First-principles data

DFT-r2SCAN run on tetragonal InAu6Sb in #123 finished: minimum Au–Au interatomic distance = 2.95 Å, shortest Au–In distance = 2.95 Å, shortest Au–Sb distance = 2.95 Å
DFT-r2SCAN run on tetragonal ZnRuLa2C in #123 finished: shortest Ru–C distance = 1.95 Å, shortest La–C distance = 2.67 Å, shortest La–Zn distance = 3.30 Å